Task: estimate the HSE06 on r2SCAN+rVV10 geometries result for a free-standing (010) slab of polar orthorhombic (Pca21) HfO2 with 6 cation layers (P ∥ c, 2 × (O → NH) per face, 26 Å² cell) (remark: not checked against measurements; the bare film is only metastable; sensitive to the arrangement of H).
Answer: change in ionisation energy from the bare film (from the bulk band edge, mean of both faces) -1.69 eV